{"formula": "Sr3AsCl3", "sg": "No. 221", "case": "at the lattice parameters of Sr3PCl3", "xc": "RPBE+D3", "directional harmonic mean hole mass ⟨1/m_h*⟩⁻¹ [m₀]": 0.364}
{"formula": "Ga4TeSe3", "sg": "P3m1", "case": "+1% uniaxial strain along [0001]", "xc": "DFT-PBEsol", "directional harmonic mean hole mass ⟨1/m_h*⟩⁻¹ [m₀]": 0.150}
{"formula": "TiSi6C7", "sg": "R3m", "case": "-0.75% uniaxial strain along [0001]", "xc": "GFN1-xTB (tight binding)", "directional harmonic mean hole mass ⟨1/m_h*⟩⁻¹ [m₀]": 1.290, "energy relative to the unstrained structure [meV per atom]": 0.677, "longitudinal stress in uniaxial tension (+) or compression (−) [GPa]": -2.561}
{"formula": "Cd3ZnS4", "sg": "No. 6", "case": "+1% (001) biaxial strain", "xc": "DFT-PBEsol", "directional harmonic mean hole mass ⟨1/m_h*⟩⁻¹ [m₀]": 0.312, "energy relative to the unstrained structure [meV per atom]": 1.324, "half-trace of the in-plane stress tensor (compression negative) [GPa]": 1.076}
{"formula": "AlB3N4", "sg": "Imm2", "case": "at 6 GPa", "xc": "r2SCAN+D3(BJ)", "remark": "doubtful", "directional harmonic mean hole mass ⟨1/m_h*⟩⁻¹ [m₀]": 1.106}
{"formula": "MgZn4O5", "sg": "No. 160", "case": "+1% (0001) biaxial strain", "xc": "DFT-r2SCAN", "directional harmonic mean hole mass ⟨1/m_h*⟩⁻¹ [m₀]": 0.699}
{"formula": "Ba2CaZr3O9", "sg": "No. 65", "xc": "DFT-r2SCAN", "remark": "doubtful", "directional harmonic mean hole mass ⟨1/m_h*⟩⁻¹ [m₀]": 1.278}
{"formula": "Pb2ZrTiO6", "sg": "No. 25", "case": "-2.4% (010) biaxial strain", "xc": "DFT-PBE", "remark": "doubtful", "directional harmonic mean hole mass ⟨1/m_h*⟩⁻¹ [m₀]": 0.534}
{"formula": "Sc2TaVO8", "sg": "No. 82", "case": "(001) biaxial strain, ε_∥ = -3%, ε_⊥ = 0", "xc": "DFT-r2SCAN", "directional harmonic mean hole mass ⟨1/m_h*⟩⁻¹ [m₀]": 2.054, "half-trace of the in-plane stress tensor (compression negative) [GPa]": -16.99}
{"formula": "BaSnTi2O6", "sg": "No. 44", "xc": "DFT-PBEsol", "directional harmonic mean hole mass ⟨1/m_h*⟩⁻¹ [m₀]": 0.859}
{"formula": "Ba2PSbO6", "sg": "Fm-3m", "xc": "DFT-PBEsol", "remark": "doubtful", "directional harmonic mean hole mass ⟨1/m_h*⟩⁻¹ [m₀]": 0.962}
{"formula": "scheelite-type AgReO4", "case": "(100) biaxial strain, ε_∥ = +3.6%, ε_⊥ = 0", "xc": "DFT-PBEsol", "remark": "doubtful", "directional harmonic mean hole mass ⟨1/m_h*⟩⁻¹ [m₀]": 2.231}
{"formula": "Y2TaNbO8", "sg": "No. 5", "xc": "DFT-PBE", "directional harmonic mean hole mass ⟨1/m_h*⟩⁻¹ [m₀]": 1.825}
{"formula": "Al2AsSb", "sg": "R3m", "xc": "DFT-PBE", "directional harmonic mean hole mass ⟨1/m_h*⟩⁻¹ [m₀]": 0.182, "shear modulus (VRH average) [GPa]": 33.03, "modulus of elasticity (Hill average) [GPa]": 82.83, "elastic stiffness constant C11 [GPa]": 104.6, "elastic stiffness constant C12 [GPa]": 33.30}
{"formula": "Hf3ZrO8", "sg": "No. 121", "case": "ε_[001] = +2%, uniaxial", "xc": "DFT-PBEsol", "remark": "doubtful", "directional harmonic mean hole mass ⟨1/m_h*⟩⁻¹ [m₀]": 1.206}
{"formula": "Rb2AgTaS4", "sg": "No. 70", "xc": "DFT-r2SCAN", "directional harmonic mean hole mass ⟨1/m_h*⟩⁻¹ [m₀]": 1.542}
{"formula": "CaLa2Te4", "sg": "No. 122", "xc": "DFT-PBEsol", "remark": "doubtful", "directional harmonic mean hole mass ⟨1/m_h*⟩⁻¹ [m₀]": 0.589}
{"formula": "In2PAs", "sg": "I-42d", "xc": "r2SCAN+D4", "directional harmonic mean hole mass ⟨1/m_h*⟩⁻¹ [m₀]": 0.106}
{"formula": "Ga5AlP6", "sg": "No. 156", "xc": "DFT-PBE", "directional harmonic mean hole mass ⟨1/m_h*⟩⁻¹ [m₀]": 0.259}
{"formula": "ZrSiO4", "sg": "Cmmm", "xc": "DFT-PBE", "directional harmonic mean hole mass ⟨1/m_h*⟩⁻¹ [m₀]": 1.810, "shear modulus (VRH average) [GPa]": 120.6, "modulus of elasticity (Hill average) [GPa]": 308.1, "measured": "ZrSiO4 (zircon, I41/amd): shear modulus 108.92 GPa (single crystal, 298 K, Hill average from single-crystal elastic constants, ultrasonic pulse), Young's modulus 230 GPa (298 K, approximate)"}
{"formula": "SnSiO4", "sg": "Cc", "xc": "DFT-PBE", "remark": "doubtful", "directional harmonic mean hole mass ⟨1/m_h*⟩⁻¹ [m₀]": 4.591}
{"formula": "Cu4In3AlO8", "sg": "No. 10", "case": "ε_[001] = +0.5%, uniaxial", "xc": "DFT-PBEsol", "remark": "doubtful", "directional harmonic mean hole mass ⟨1/m_h*⟩⁻¹ [m₀]": 3.096}
{"formula": "MgPb2Se2Te", "sg": "No. 44", "xc": "PW91", "remark": "doubtful", "directional harmonic mean hole mass ⟨1/m_h*⟩⁻¹ [m₀]": 0.211}
{"formula": "InB2N2P", "sg": "No. 8", "xc": "mBJ", "directional harmonic mean hole mass ⟨1/m_h*⟩⁻¹ [m₀]": 1.308}